Computed values

GFN1-xTB (tight binding) gives monoclinic SnGeSi (C2/m, no. 12) (biaxial ε_∥ = -0.8%, (100) plane) a volume of 25.4 Å³/atom.
Stillinger-Weber (force field) predicts that Zn2Hg2SSeTe2 (Fmm2) has a volume of 27.2 Å³/atom.
DFT-HSE06 gives tetragonal PdFe₂Nb₂Ti (I4mm, no. 107) a volume of 14.3 Å³/atom.
PET-MAD-S 1.6 (machine-learned potential) gives orthorhombic Cd₃MgSe₂Te₂ (Amm2, no. 38) a volume of 31.4 Å³/atom.